gas-phase reaction LaCp2(OSiMe3) → LaCp2 + OSiMe3 by PBE0-D3(BJ) -> La-O bond length to the leaving ligand in the reactant 2.158 angstrom, Σ(Wiberg-Mayer bond orders) to the leaving ligand 0.97, relaxed force constant of the bond that breaks 217 N/m, QTAIM charge of the leaving ligand in the reactant -0.73 e, electronic dissociation energy to frozen fragments 542 kJ mol⁻¹